Calculated properties

Crystal	Symmetry	Case	Method	Remark	Result
tetragonal PdAuAgIn intermetallic	I-4m2, No. 119	(100) surface, 4.2 Å film	r2SCAN	-	average distance from each atom to its closest neighbor 2.759 Å; extent of the slab's atomic coordinates along the surface normal 2.549 Å; minimum nearest-neighbour distance 2.751 Å
tetragonal Mn2Ga3 intermetallic	P4/m, No. 83	(110) surface, 8.5 Å film	r2SCAN	-	average distance from each atom to its closest neighbor 2.623 Å; extent of the slab's atomic coordinates along the surface normal 8.115 Å; minimum nearest-neighbour distance 2.601 Å
Nb6Ni7 intermetallic	-	thin (10-11)-oriented layer, about 8 Å thick, with Ti for the outermost Nb	PBEsol	-	average distance from each atom to its closest neighbor 2.482 Å; distance between the outermost atomic planes 7.461 Å; distance from a substituent to the closest unsubstituted atom of the slab 2.505 Å
GeBiGaTe4	R3m	sheet, 1 layer	rev-vdW-DF2	-	average distance from each atom to its closest neighbor 2.926 Å; distance between the outermost atomic planes 10.66 Å; a-axis length 4.201 Å
PbSnO3	C2/m	(100) surface, 6.3 Å film	r2SCAN	-	average distance from each atom to its closest neighbor 2.102 Å; extent of the slab's atomic coordinates along the surface normal 4.620 Å; minimum nearest-neighbour distance 1.997 Å
MgSc4Al5	P4/mmm	(110) surface, 6.7 Å film	r2SCAN	-	average distance from each atom to its closest neighbor 2.896 Å; extent of the slab's atomic coordinates along the surface normal 5.327 Å; minimum nearest-neighbour distance 2.760 Å
tetragonal magnesium vanadium germanide (MgVGe)	P4/nmm, No. 129	(100) surface, 3.8 Å film	PBEsol	-	average distance from each atom to its closest neighbor 2.527 Å; extent of the slab's atomic coordinates along the surface normal 1.968 Å; minimum nearest-neighbour distance 2.412 Å
tetragonal Mg2Sc3Cu intermetallic	P4/mmm, No. 123	(110) surface, 9.2 Å film	r2SCAN	-	average distance from each atom to its closest neighbor 2.863 Å; extent of the slab's atomic coordinates along the surface normal 6.934 Å; minimum nearest-neighbour distance 2.611 Å
(110) B2 PtAl surface	-	6.5 Å film	r2SCAN	-	average distance from each atom to its closest neighbor 2.601 Å; extent of the slab's atomic coordinates along the surface normal 4.435 Å; minimum nearest-neighbour distance 2.543 Å
strontium manganese zirconium nitride (SrMnZrN3)	-	thin (110)-oriented layer, about 9 Å thick (on the ordered crystal's own axes), with Pb for the outermost Sr	PBEsol	doubtful	average distance from each atom to its closest neighbor 2.002 Å; distance between the outermost atomic planes 9.328 Å; distance from a substituent to the closest unsubstituted atom of the slab 2.253 Å
(100) tetragonal Mg2Zn3S4Se surface	I-4m2, No. 119	5.8 Å film	HSE06	-	average distance from each atom to its closest neighbor 2.348 Å; extent of the slab's atomic coordinates along the surface normal 4.415 Å; minimum nearest-neighbour distance 2.283 Å
cubic YAuCuIn intermetallic	F-43m, No. 216	(110) surface, 4.8 Å film	r2SCAN	-	average distance from each atom to its closest neighbor 2.764 Å; extent of the slab's atomic coordinates along the surface normal 2.781 Å; minimum nearest-neighbour distance 2.733 Å